{"formula": "orthorhombic TaVIr₂O₈", "sg": "Immm, No. 71", "case": "(001)-plane biaxial strain: +0.5%", "xc": "GGA-PBEsol", "volume [Å3/atom]": 10.8}
{"formula": "rhombohedral ordered Cs₁.₅Li₁.₅Bi", "sg": "R3̄m, No. 166", "xc": "GGA-PBEsol", "volume [Å3/atom]": 39.8}
{"formula": "KSbO2", "sg": "C2/c", "xc": "SevenNet-l3i5+D3(BJ) (machine-learned potential)", "remark": "doubtful: it relaxed to a cell whose proportions differ from the given one's by over 8%", "volume [Å3/atom]": 18.5}
{"formula": "monoclinic TaPt₅", "sg": "C2/m, No. 12", "xc": "HSE06 hybrid DFT", "volume [Å3/atom]": 15.4}
{"formula": "tetragonal V₂Te", "sg": "I4/mmm, No. 139", "xc": "TM", "volume [Å3/atom]": 15.6}
{"formula": "tetragonal Lu₃RhNi₂", "sg": "P4/mmm, No. 123", "xc": "vdW-DF2", "volume [Å3/atom]": 19.6}
{"formula": "hexagonal Ba₂NI", "sg": "P6₃/mmc, No. 194", "case": "under 0.5 GPa pressure", "xc": "CHGNet 0.3.0 (machine-learned potential)", "volume [Å3/atom]": 32.1}
{"formula": "InGa5Sb4As2", "sg": "P1", "xc": "r2SCAN meta-GGA", "volume [Å3/atom]": 27.7}